Simulation summary

β-gallium oxide (space group C2/m, monoclinic), complex of a nitrogen-on-oxygen substitution and a gallium vacancy defect, charge +3, spin 1/2, on the Ga site with 4 O at a mean 1.84 Å and the O site with 3 Ga at a mean 1.91 Å, about Cs symmetry, nucleus: Ga with 5 O at 1.89 to 2.03 Å, 3.27 Å from the atom with the most spin, mean of 2 alike by DFT-HSE06 -> quadrupole coupling eQVzz/h of ⁶⁹Ga 18.7 MHz, field-gradient asymmetry η 0.26, net spin on the atom (in its Voronoi cell) 0.002 electrons, net p spin on the atom (in its PAW sphere) 0.001 electrons, net d spin on the atom (in its PAW sphere) 0.001 electrons
gallium nitride, complex of a gallium vacancy defect and a fluorine interstitial, charge +1, spin 3/2, about C3v symmetry, nucleus: Ga with 4 N at 1.94 to 1.96 Å, 4.71 Å from the atom with the most spin, mean of 6 alike by PBEsol on HSE06 geometries (remark: a state with opposed spins is lower; the ground state is unsure) -> quadrupole coupling eQVzz/h of ⁶⁹Ga 1.98 MHz, net spin on the atom (in its Voronoi cell) 0.004 electrons
IGZO (space group P2/m, monoclinic), complex of a tin-on-indium substitution and a zinc vacancy defect, Ga and Zn ordered in rows, charge 0, spin 1/2, on the In site with 6 O at a mean 2.19 Å, about C1 symmetry, nucleus: Ga with 5 O at 1.86 to 2.17 Å, 1.89 Å from the atom with the most spin by DFT-HSE06 (remark: this charge is never the stable one) -> quadrupole coupling eQVzz/h of ⁶⁹Ga -14.5 MHz, field-gradient asymmetry η 0.17, net spin on the atom (in its Voronoi cell) -0.009 electrons, net s spin on the atom (in its PAW sphere) -0.006 electrons, net p spin on the atom (in its PAW sphere) -0.010 electrons, net d spin on the atom (in its PAW sphere) 0.003 electrons